Ta4NbN5 (P-6m2), molybdenum dopant on a niobium site, 1 of 4 replaced by GGA-PBE (remark: doubtful: it includes the strain energy of another functional's geometry) -> substitution energy 1.38 eV
FePtPdNi (Pmmm), cobalt dopant on a platinum site, 25% Co doping by GGA-PBEsol -> density of states within about 0.4 eV of the Fermi level 0.872 states/eV per atom, spin polarisation near the Fermi level -50.52 %, net spin moment of the cell 19.53 μB, largest spin moment on one atom 3.059 μB